CoNi4Rh2Ir [P2/m]
functional: DFT-r2SCAN
DOS at EF with SOC: 0.94 per eV per atom
cohesive energy including spin-orbit coupling: 4.94 eV atom⁻¹

C2H6BiN9OS [P-1]
functional: r²SCAN+rVV10
ratio of bulk modulus to shear modulus: 1.89
compressional wave velocity: 3.71 km/s
transverse speed of sound: 2.07 km/s
average sound velocity: 2.30 km/s
TD: 305 K
minimum lattice thermal conductivity: 0.87 W m⁻¹ K⁻¹

Gd4CCl6 [Pbam]
functional: r²SCAN+rVV10
maximum integrated spin magnetization within an atomic sphere: 7.07 Bohr magnetons
average spin splitting within 1 eV below the valence band maximum: 0.002 eV
average spin splitting within 1 eV above the conduction band minimum: 0.002 eV
maximal spin polarization P of the charge current: 8 %
E(best non-AM order) − E(best AM order): 0.7 meV per magnetic atom

CaCuZn [Imm2]
functional: DFT-r2SCAN
Vzz(Cu): 1.31 ×10²¹ V/m²
(Vxx − Vyy)/Vzz at the Cu site: 0.67
absolute value of eQV_zz/h at the copper nucleus: 6.96 MHz
highest ν_NQR(Cu): 3.73 MHz
Vzz(Zn): 1.77 ×10²¹ V/m²
(Vxx − Vyy)/Vzz at the Zn site: 0.28